Computed values

Q: What does r2SCAN+rVV10 give for (NH4)2S5 (P21/c)?
A: The calculated band gap E_g is 2.34 eV.

Task: estimate the HSE06 result for Y2Cu2O5 (Pna21).
Answer: calculated band gap E_g 3.60 eV

Q: What does HSE06 give for MgMn2S4 (I41/amd)?
A: The calculated band gap E_g is 0.93 eV.

Q: What does r²SCAN give for calcium monophosphide (CaP) (P-62m)?
A: The calculated band gap E_g is 0.61 eV.

Q: What does r²SCAN give for Zr2Ru5Si3 (R-3m)?
A: The calculated band gap E_g is 0.12 eV.

Task: estimate the r2SCAN+rVV10 result for ordered Cd0.8Zn0.2S (R3m).
Answer: calculated band gap E_g 1.59 eV

Q: What does r²SCAN give for Hf3GeN (Cmcm)?
A: The calculated band gap E_g is 0.00 eV.

Q: What does HSE06 give for CdZn2O3 (Cc)?
A: The calculated band gap E_g is 1.73 eV.

Q: What does an optimally tuned hybrid with spin-orbit coupling and HSE06's permittivity give for NaCuO2 (C2/m) (permittivity: HSE06)?
A: The calculated band gap E_g is 2.75 eV.

Q: What does HSE06 give for KAg2Te2 (P21/m)?
A: The calculated band gap E_g is 0.00 eV.

Q: What does HSE06 give for Rb2K4Zn2O5 (P42/mnm)?
A: The calculated band gap E_g is 2.94 eV.

Task: estimate the r2SCANh result for Ca4Hf3O10 (Cmce).
Answer: calculated band gap E_g 4.96 eV

Task: estimate the GW (G0W0 from HSE06) result for Sr3AlN3 (P63/m).
Answer: calculated band gap E_g 1.78 eV

Task: estimate the r2SCAN+rVV10 result for La2PbTe (R-3m).
Answer: calculated band gap E_g 0.00 eV

Task: estimate the r²SCAN result for NdTh (R-3m) (remark: 4f levels left out).
Answer: calculated band gap E_g 0.00 eV

Task: estimate the r2SCAN+rVV10 result for Cs2Te2 (Pbam).
Answer: calculated band gap E_g 1.31 eV

Task: estimate the HSE06 result for MgGa2Te4 (I-4).
Answer: calculated band gap E_g 2.18 eV

Task: estimate the r2SCAN+U result for LiMn2F7 (C2/c).
Answer: calculated band gap E_g 1.58 eV

Task: estimate the r²SCAN result for Cu7Be (Fm-3m).
Answer: calculated band gap E_g 0.00 eV

Q: What does an optimally tuned hybrid with spin-orbit coupling give for Mg3WN4 (Pmn21)?
A: The calculated band gap E_g is 5.29 eV.

Task: estimate the HSE06 result for Ag2PdP2O7 (C2/c).
Answer: calculated band gap E_g 3.21 eV

Q: What does r²SCAN give for V5Si3B (P63/mcm)?
A: The calculated band gap E_g is 0.00 eV.

Q: What does HSE06 give for SbAsS3 (Pnma)?
A: The calculated band gap E_g is 1.33 eV.
In the lab, SbAsS3 (amorphous) shows an optical gap of 1.87 eV (film, 298 K, indirect allowed Tauc fit, after 532 nm laser illumination, optical transmission).

Q: What does HSE06 give for Cu2CdSnTe2S2 (C2)?
A: The calculated band gap E_g is 0.89 eV.